First-principles data

CoMoO8Pa2 [I-4, No. 82] | r²SCAN+U | mh (∥ ab): 8.4 m_0 | c-axis hole effective mass: 4.3 m_0
AgMnTe2 [P1, No. 1] | r²SCAN+rVV10 | formation energy per atom: -0.3 eV/atom